DFT results

Crystal & Symmetry & System & Theory & Result \\
\hline
HfZrTiN$_3$ & P3m1, no. 156 & biaxially strained by -1.5% in the (0001) plane & GGA-PBEsol & lattice constant a 3.089 Å; lattice constant c 7.741 Å; density 9.334 g/cm³; mean distance to the nearest neighbour 2.178 Å; shortest distance from Zr to its first shell of neighbours 2.244 Å; longest distance from Zr to its first shell of neighbours 2.270 Å \\
Mo$_2$STe$_3$ & P3m1, no. 156 & - & rev-vdW-DF2 & lattice constant a 3.439 Å; lattice constant c 13.61 Å; density 7.230 g/cm³; mean distance to the nearest neighbour 2.632 Å \\
SnGe$_2$Te$_3$ & P$\bar{3}$m1, no. 164 & - & GGA-PBEsol & lattice constant a 4.260 Å; lattice constant c 10.47 Å; density 6.528 g/cm³; mean distance to the nearest neighbour 2.991 Å \\
Ga$_3$AlO$_6$ & R3, no. 146 & biaxially strained by +1.5% in the (0001) plane & GGA-PBE & lattice constant a 5.076 Å; lattice constant c 13.38 Å; density 5.543 g/cm³; mean distance to the nearest neighbour 1.944 Å; shortest distance from Al to its first shell of neighbours 1.915 Å; longest distance from Al to its first shell of neighbours 1.998 Å \\
Mn$_3$Fe$_3$Ga$_2$ & Amm2, no. 38 & biaxially strained by -3% in the (010) plane & GGA-PBEsol & lattice constant a 3.961 Å; lattice constant b 5.434 Å; lattice constant c 8.567 Å; density 8.496 g/cm³; mean distance to the nearest neighbour 2.427 Å; shortest distance from Mn to its first shell of neighbours 2.400 Å \\
Ir$_2$GeSi & Pmn2$_1$, no. 31 & - & GGA-PBEsol & lattice constant a 3.359 Å; lattice constant b 5.582 Å; lattice constant c 6.277 Å; density 13.69 g/cm³; mean distance to the nearest neighbour 2.450 Å; shortest distance from Ge to its first shell of neighbours 2.473 Å \\
GdPt$_2$Ga$_2$ & P4/nmm, no. 129 & - & PBE+U & lattice constant a 4.152 Å; lattice constant c 10.99 Å \\
TaNbO$_4$ & Pmmm, no. 47 & under 6 GPa & r2SCAN meta-GGA & lattice constant a 2.857 Å; lattice constant b 6.957 Å; lattice constant c 6.963 Å; density 8.108 g/cm³; mean distance to the nearest neighbour 1.988 Å; shortest distance from O to its first shell of neighbours 1.965 Å \\
ZnCd$_3$Te$_4$ & P$\bar{4}$3m, no. 215 & - & GGA-PBEsol & lattice constant a 6.385 Å; density 5.824 g/cm³; mean distance to the nearest neighbour 2.708 Å \\
GaB$_2$N$_2$P & P3m1, no. 156 & under 5 GPa & DFT-LDA & lattice constant a 2.958 Å; lattice constant c 7.346 Å; density 4.485 g/cm³; mean distance to the nearest neighbour 1.632 Å; shortest distance from P to its first shell of neighbours 1.865 Å; longest distance from P to its first shell of neighbours 1.865 Å \\
SiGe3 & P3m1 & +2% biaxial strain in the (0001) plane & GGA-PBEsol & lattice constant a 4.026 Å; lattice constant c 19.42 Å; density 4.494 g/cm³; mean distance to the nearest neighbour 2.438 Å; shortest distance from Ge to its first shell of neighbours 2.415 Å; longest distance from Ge to its first shell of neighbours 2.474 Å \\
HfTi$_2$Ta$_3$N$_6$ & Pmm2, no. 25 & uniaxially strained by +0.75% along [001] & GGA-PBE & lattice constant a 3.093 Å; lattice constant b 4.374 Å; lattice constant c 9.419 Å; density 11.74 g/cm³; mean distance to the nearest neighbour 2.174 Å; shortest distance from Ti to its first shell of neighbours 2.138 Å \\